Task: estimate the r²SCAN result for VSr3Sb3 [Cmme, #67].
Answer: density 4.60 g/cm³, energy above competing phases 98 meV/atom, cohesive energy 3.46 eV/atom and states at Fermi level 0.41 per eV per atom

Q: What does r²SCAN give for CrIr2MoO10 [P1]?
A: The net magnetic moment is 0.13 μB/atom.

Q: What does HSE give for Sr6LiCs3Si16 [I-42d, #122]?
A: The calculated least direct gap is 1.76 eV and the calculated band gap with spin-orbit coupling is 1.74 eV.

Q: What does r²SCAN give for the (101) surface of CoYSi2 [Cmcm, #63] (no spin)?
A: The surface energy is 1.65 J/m2.